Computed values

When Cs2SiS3 in C2/m is calculated with r²SCAN and r²SCAN+rVV10, the ε(0) is 6.7.
When N2TiV in P4/mmm (at 600 K) is calculated with r2SCAN (remark: metallic, and in good metals electrons carry most of the heat; the lattice part leaves out scattering by electrons, so may be too high), the lattice contribution to the thermal conductivity is 13 W/mK, the lattice contribution to thermal conductivity in the isotopically pure limit is 13 W/mK, the lattice contribution to the thermal conductivity with 100 nm grains is 8.0 W/mK, the lattice contribution to the thermal diffusivity is 3.2 mm²/s, the isochoric heat capacity Cv is 4.11 MJ/(m³ K) and the heat-capacity-weighted anharmonic phonon linewidth as a percentage of frequency is 2.7.